DFT results

Crystal & Case & Theory & Remark & Result \\
\hline
amorphous Al2O3 with 7.2 OH per 100 Å² of surface & reaction O-H* + MoO2Cl2 → O-MoO2Cl* + HCl at a full inhibitor layer of butylamine (bound by BuNH2 + OH* → C4H10N* + H2O; 3.6 per nm²), less one molecule per cell,, 1.11 nm² cell, gas at 10 Pa & transition-state theory on optB88-vdW//r²SCAN+rVV10 & not checked against measurements; an unconfirmed saddle; one patch of a glass that a learned potential made; the slab has a lower form; with estimated vibrations & Arrhenius activation energy of the reaction from the adsorbed state (400 °C) 0.70 eV; log10 of the rate constant of the reaction from the adsorbed state in s⁻¹ (400 °C) 8.0; log10 of the reverse rate constant in s⁻¹ (400 °C) 8.9; log10 of the reaction probability per collision (400 °C) -0.8 \\
amorphous SiO2 with 4.1 OH per 100 Å² of surface & reaction O-H* + Ru(EtCp)2 → O-Ru(EtCp)* + EtCpH (Ru(EtCp)2 = bis(ethylcyclopentadienyl)ruthenium) at a full inhibitor layer of 2,2,6,6-tetramethyl-3,5-heptanedione (enol) (bound by Hthd + OH* → C11H19O2* + H2O; 1.4 per nm²), 1.45 nm² cell, gas at 10 Pa & transition-state theory on rev-vdW-DF2//r²SCAN+rVV10 & not checked against measurements; one patch of a glass that a learned potential made; the reference layer relaxed to a lower form; the slab has a lower form; with estimated vibrations & Arrhenius activation energy of the reaction from the adsorbed state (250 °C) 3.16 eV; log10 of the rate constant of the reaction from the adsorbed state in s⁻¹ (250 °C) -19.4; log10 of the reverse rate constant in s⁻¹ (250 °C) 6.7; Arrhenius activation energy of desorption of the gaseous product (250 °C) 1.17 eV; log10 of the rate constant of desorption of the gaseous product in s⁻¹ (250 °C) 6.5; log10 of the reaction probability per collision (250 °C) -31.8 \\
bare ruthenium(0001) & reaction MoCl5 → MoCl4* + Cl* at a full inhibitor layer of aniline (bound by aniline → C6H6N* + ½ H2; 1.9 per nm²), less one molecule per cell,, 1.57 nm² cell, gas at 10 Pa & transition-state theory on optB88-vdW//r²SCAN+rVV10 & not checked against measurements; an unconfirmed saddle; other bonds change too; with estimated vibrations & Arrhenius activation energy of the reaction from the adsorbed state (400 °C) 0.20 eV; log10 of the rate constant of the reaction from the adsorbed state in s⁻¹ (400 °C) 11.7; log10 of the forward rate per site in s⁻¹, ignoring the reverse reaction (400 °C) 4.1 \\
beta-Si3N4 (0001) with 6.0 OH and 6.0 NH groups per nm² & reaction [C4H12NSi]* + Ru(tmm)(CO)3 → [C4H12NSi]Ru(tmm)(CO)2* + CO (Ru(tmm)(CO)3 = tricarbonyl(trimethylenemethane)ruthenium) at a full inhibitor layer of bis(dimethylamino)dimethylsilane (bound by SiMe2(NMe2)2 + H* → SiC4H12N* + C2H7N; 2.0 per nm²), 1.50 nm² cell, gas at 10 Pa & transition-state theory on r²SCAN+rVV10 & not checked against measurements; an unconfirmed saddle; the slab has a lower form; with estimated vibrations & Arrhenius activation energy of the reaction from the adsorbed state (250 °C) 1.84 eV; log10 of the prefactor of the reaction from the adsorbed state in s⁻¹ (250 °C) 12.9; log10 of the rate constant of the reaction from the adsorbed state in s⁻¹ (250 °C) -4.8; log10 of the reverse rate constant in s⁻¹ (250 °C) 5.8; log10 of the reaction probability per collision (250 °C) -19.9 \\
bare tungsten(110) & reaction pyrrole → C4H4N* + H* (by C-H scission), 1.13 nm² cell, gas at 10 Pa & transition-state theory on r²SCAN+rVV10 & this method missed its lab check on sticking probabilities & Arrhenius activation energy of the reaction from the adsorbed state (250 °C) 0.74 eV; log10 of the prefactor of the reaction from the adsorbed state in s⁻¹ (250 °C) 13.7; log10 of the rate constant of the reaction from the adsorbed state in s⁻¹ (250 °C) 6.6; log10 of the reverse rate constant in s⁻¹ (250 °C) 1.8; log10 of the reaction probability per collision (250 °C) 0.0 \\
amorphous HfO2 with 6.7 OH per 100 Å² of surface & reaction FC6H4NH2 → FC6H4NH2* (which only swaps a proton with the surface), 1.19 nm² cell, gas at 10 Pa & transition-state theory on optB88-vdW//r²SCAN+rVV10 & r2SCAN+rVV10 missed its lab check on sticking probabilities; a lower path may exist; one patch of a glass that a learned potential made; the saddle may be that of another motion; the step only swaps a proton, and leaves the molecule whole & Arrhenius activation energy of the reaction from the adsorbed state (250 °C) 1.15 eV; log10 of the rate constant of the reaction from the adsorbed state in s⁻¹ (250 °C) 2.0; log10 of the forward rate per site in s⁻¹, ignoring the reverse reaction (250 °C) 0.6 \\
bare molybdenum(110) & reaction ZnEt2 → C4H9Zn* + H* (by C-H scission; ZnEt2 = diethylzinc) at a full inhibitor layer of (dimethylamino)trimethylsilane (bound by SiMe3(NMe2) → SiC5H14N* + ½ H2; 2.0 per nm²), 1.54 nm² cell, gas at 10 Pa & transition-state theory on optB88-vdW//r²SCAN+rVV10 & not checked against measurements; an unconfirmed saddle; the inhibitors move aside, over an unknown barrier; with estimated vibrations & Arrhenius activation energy of the reaction from the adsorbed state (250 °C) 0.47 eV; log10 of the rate constant of the reaction from the adsorbed state in s⁻¹ (250 °C) 8.7; log10 of the reaction probability per collision (250 °C) -0.2 \\
clean TiN(100) surface & reaction [C6H13S]* + Ru(tmm)(CO)3 → [C6H13S]Ru(tmm)(CO)2* + CO (Ru(tmm)(CO)3 = tricarbonyl(trimethylenemethane)ruthenium) at a full inhibitor layer of hexanethiol (bound by HexSH → C6H13S* + ½ H2; 5.6 per nm²), 1.78 nm² cell, gas at 10 Pa & transition-state theory on optB88-vdW//r²SCAN+rVV10 & not checked against measurements; from a constrained structure, not a true saddle; its electronic state is in doubt; with estimated vibrations & Arrhenius activation energy of the reaction from the adsorbed state (250 °C) 6.80 eV; log10 of the rate constant of the reaction from the adsorbed state in s⁻¹ (250 °C) -54.2 \\